Compound  Symmetry  Method  Shear modulus [GPa]  Young's modulus [GPa]
Cs5As6I  P-6m2  r2SCAN+rVV10  10  25
Mg5Re2H12  R-3m  r2SCAN  34  87
LuNi2B2C  I4/mmm  r2SCAN  85  224
RbBiO3  Pn-3  r2SCAN  35  88
BeZn8As6  P-1  r2SCAN  33  84
Tl2GaGe2Si2BO12  I4_1  r2SCAN  29  75
NbBeB  P6_3/mmc  r2SCAN  220  504
ScZrNb2N4  R-3m  PBEsol  171  428
Nb3Sb  Pm-3n  r2SCAN  87  225
P2O3  P2_1/c  r2SCAN+rVV10  19  43
Ta2SbAs  P-6m2  r2SCAN+rVV10  99  248
CaRhH3  Pm-3m  PBEsol  54  140